WVS4 [Pmma], sheet, 1 layer | rev-vdW-DF2 | work function: 6.06 eV
Ru₂MoNb₃(100) [#65], 8.9 Å film | r²SCAN | surface energy: 2.56 J/m²
Sc₅Te₈ [#12], Te-site Se (SeTe) (site 2 of 3), 1 in 16 | r²SCAN | substitution energy: -0.75 eV
Mo₃NbS₃Se₅ [#8], Se-site Bi (BiSe) (site 3 of 5), 1 in 10 | mBEEF | density of states within about 0.4 eV of the Fermi level: 0.432 states/eV per atom